Calculated properties

With r²SCAN, we obtain for Sr3AgGa2 [Cmmm] a width of the energy range where the principal components of Re ε differ in sign of 0.00 eV and an average interband contribution to Im(ε) in the 800–2500 nm range of 30. Calculations on C8H17NO8 [P-1] with r2SCAN+rVV10 shifted to the HSE06 gap yield a refractive index at 589 nm nearly normal to the ac plane of 1.55, a refractive index for 589 nm light polarised at an angle of 28° to the a-axis of 1.58 and a refractive index (589 nm, 45° from c) of 1.59. Calculations on Cu3MoS4 [P-43m] with r²SCAN yield an unscreened plasma energy of the conduction electrons of 0.95 eV, a lowest plasmon energy of 0.42 eV, a spectral width of the transmission window above the plasmon of 0.00 eV, a solar-weighted absorptance of an optically thick sample of 73 %, a daylight transmission at 10 nm thickness of 63 % and an average interband contribution to Im(ε) in the 800–2500 nm range of 1.9. With r²SCAN, we obtain for Pd4Pt5Ga4 [I4/m] a worst-axis resistivity scaling figure of merit ρ_0 × λ of 19.8 ×10⁻¹⁶ Ω m². Calculations on Ta4NiSi [P4/mcc] with r²SCAN yield a DOS at the Fermi level of 0.69 per eV per atom. With r²SCAN, we obtain for Y3Rh2Ir7 [R-3m] a ratio of absorption cross-section to particle volume for a small sphere suspended in water at wavelengths of 400 to 700 nm of 11 μm²/μm³ and a ratio of absorption cross-section to particle volume for a small sphere suspended in water at wavelengths of 700 to 1350 nm of 3.1 μm²/μm³. With r²SCAN, we obtain for AgPt2Se4 [P2/m] an elastic constant C44 of 23.0 GPa, an elastic constant C55 of 16.2 GPa, an elastic constant C66 of 27.8 GPa, an elastic constant C15 of -1.8 GPa, an elastic constant C25 of -2.3 GPa and an elastic constant C35 of 0.9 GPa. Calculations on CsBaPTe4 [P2_1/m] with r2SCAN+rVV10 yield an occupation n_5s per Te atom of 1.9, a Te 5s-band center vs. VBM (occupied states) of -10.33 eV, an occupation n_5p per Te atom of 4.6 and a Te 5p-band center vs. VBM (occupied states) of -1.79 eV. With r²SCAN, we obtain for VMn4Ga3 [P4/mmm] a d_NN(V–Mn) of 2.63 Å and a d_NN(Mn–Ga) of 2.64 Å. With r²SCAN, we obtain for CePd2GeSi [I4mm] a DOS at the Fermi level of 0.60 per eV per atom. Calculations on CuHgMn2O6 [C2/m] with HSE yield a theoretical minimum direct energy gap of 2.62 eV and a theoretical electronic band gap E_g with SOC included of 2.25 eV. Calculations on Co4Zn [I4/m] with r²SCAN yield a G of 72.3 GPa, a Young's modulus of 192 GPa, a Poisson coefficient of 0.33, a density of 8.89 g cm⁻³, a bulk modulus of elasticity of 187 GPa and a universal elastic anisotropy index of 3.7. Calculations on Ti2Cu2Ga [P4/mbm] with r²SCAN yield a G of 56.7 GPa, a Young's modulus of 150 GPa, a Poisson coefficient of 0.32, a density of 6.72 g cm⁻³, a bulk modulus of elasticity of 137 GPa and a universal elastic anisotropy index of 3.4. With r²SCAN, we obtain for RbBa(CO3)F [P-6m2] an E above hull of 22 meV per atom, an atomisation energy per atom of 5.39 eV per atom and a density of 3.75 g cm⁻³. Calculations on CoZn15 [P-6m2] with r²SCAN yield a ⟨V_Bader⟩(Co) of 13.4 Å^3 and a ⟨V_Bader⟩(Zn) of 13.7 Å^3. Calculations on Pd6AgBi [P4/mmm] with r²SCAN yield a ΔH_f of -0.16 eV per atom. Calculations on HfTi6Sn [Amm2] with r²SCAN yield an occupation n_5p per Sn atom of 3.3 and a band center ε_5p − E_F of occupied Sn states of -3.07 eV. With r²SCAN, we obtain for ScCoB [Pnma] a lightness (L*) of 77, a CIELAB red-green coordinate a* of 2, a b* of 1 and a metric chroma C*_ab of 2. Calculations on CuCoTeO6 [Pc] with r2SCAN+U yield an electron effective mass at 4° from c* of 3.1 m_e, an effective mass of electrons at an angle of 4° to the crystallographic a axis of 4.6 m_e and an electron effective mass along [010] of 28 m_e. With r²SCAN, we obtain for tetragonal Rh2CoSb (remark: metallic, and in good metals electrons carry most of the heat) a bulk modulus divided by modulus of rigidity of 2.39, a longitudinal sound velocity of 5.33 km s⁻¹, a sound velocity v_T (shear mode) of 2.76 km s⁻¹, a Debye velocity of 3.09 km s⁻¹, a Debye temperature θ_D of 377 K and a glass limit of κ_lat of 1.0 W/m-K. With r²SCAN, we obtain for SrPt4Ga2Al [R-3m] a d_NN(Pt–Al) of 2.44 Å, a d_NN(Pt–Ga) of 2.49 Å and a d_NN(Sr–Pt) of 3.28 Å. With r2SCAN shifted to the HSE06 gap + SOC, we obtain for LaBi3O4Br4 [Amm2] a refractive index at 589 nm for light polarized along a of 2.62, a b-axis refractive index at 589 nm of 2.61 and a c-axis refractive index at 589 nm of 2.39. With r2SCAN+rVV10, we obtain for Rb3Y3NpS8 [R-3m] an electric field gradient (EFG) V_zz at rubidium nuclei of -6.16 ×10²¹ V/m², an EFG asymmetry (Rb) of 0.48, a Rb quadrupolar coupling magnitude of 19.9 MHz, a highest Rb NQR frequency of 10.3 MHz, an electric field gradient (EFG) V_zz at yttrium nuclei of 2.40 ×10²¹ V/m² and an EFG asymmetry (Y) of 0.07. With r²SCAN, we obtain for Sc2NbMn5B2 [P4/mbm] a Nb quadrupolar coupling magnitude of 5.69 MHz, a highest Nb NQR frequency of 0.948 MHz, an electric field gradient (EFG) V_zz at boron nuclei of -0.37 ×10²¹ V/m², an EFG asymmetry (B) of 0.01, a B quadrupolar coupling magnitude of 0.362 MHz and a highest B NQR frequency of 0.181 MHz. With r2SCAN+U, we obtain for SrBiCr2O6 [P1] a bulk modulus divided by modulus of rigidity of 1.65, a longitudinal sound velocity of 6.03 km s⁻¹, a sound velocity v_T (shear mode) of 3.49 km s⁻¹, a Debye velocity of 3.88 km s⁻¹, a Debye temperature θ_D of 510 K and a glass limit of κ_lat of 1.4 W/m-K. With r²SCAN, we obtain for Sr2Cu3Si5 [Ibam] a ⟨V_Bader⟩(Sr) of 17.0 Å^3, a ⟨V_Bader⟩(Cu) of 15.5 Å^3 and a ⟨V_Bader⟩(Si) of 18.7 Å^3. Calculations on AlPoBr [P21/c] with r2SCAN+rVV10 yield a d_NN(Al–Br) of 2.30 Å and a d_NN(Al–Po) of 2.74 Å. Calculations on TiPt2Zn2 [C2/m] with r²SCAN yield a ratio of absorption cross-section to particle volume for a small sphere suspended in water at wavelengths of 400 to 700 nm of 12 μm²/μm³ and a ratio of absorption cross-section to particle volume for a small sphere suspended in water at wavelengths of 700 to 1350 nm of 4.0 μm²/μm³. Calculations on FeNiPt2 [I4/mmm] with r²SCAN yield a theoretical electronic band gap E_g with SOC included of 0.00 eV. Calculations on RuIr2Te6 [C2/m] with r²SCAN yield a total DOS at the Fermi energy calculated with SOC of 0.13 per eV per atom. With r²SCAN, we obtain for Cu2InGa2 [P6_3/mmc] a ⟨V_Bader⟩(Cu) of 15.3 Å^3, a ⟨V_Bader⟩(In) of 19.5 Å^3 and a ⟨V_Bader⟩(Ga) of 17.4 Å^3. Calculations on Eu5O4(SeO3)2Br3 [C2/m] with r²SCAN yield an electric field gradient (EFG) V_zz at selenium nuclei of -36.1 ×10²¹ V/m² and an EFG asymmetry (Se) of 0.12.